With r2SCAN with semicore states, we obtain for a Ga atom (bonded to 4 O at 1.83 to 1.90 Å) in glassy InGaZnO4 (non-defective cell, melt-quench realization 4) (remark: such values missed their lab check; a learned potential made the glass; the sign means little, as η is near 1) a nuclear quadrupole coupling constant C_Q of ⁷¹Ga of -16.3 MHz.